- aluminium monoxycarbide [P-4m2]: GGA-PBEsol average electron effective mass 0.26 m0
- half-Heusler ZrPdGe: v2-sregTM average electron effective mass 0.67 m0
- Cs3SO4F [P-43m]: vdW-DF2 average electron effective mass 0.41 m0
- InBNP [R3m]: HSE06 hybrid DFT average electron effective mass 0.21 m0
- AgHg2AlS4 [I-42m]: vdW-DF3-opt1 average electron effective mass 0.08 m0
- AgZn2InS4 [I-42m]: GGA-PBEsol average electron effective mass 0.13 m0
- Al2TaAsO8 [Cmmm]: HISS (remark: doubtful) average electron effective mass 0.69 m0
- Ca4GeSe5 [I4]: HSEsol (remark: doubtful) average electron effective mass 0.39 m0
- ordered ZnS0.25Te0.75 [P3m1]: GLLB-SC average electron effective mass 0.15 m0
- SnGeSeTe [R3m]: TASK average electron effective mass 0.20 m0
- LiHfRhGe [F-43m]: LMBJ average electron effective mass 0.59 m0
- Ge2PtSe3S3 [Cm]: r2SCAN-L average electron effective mass 0.47 m0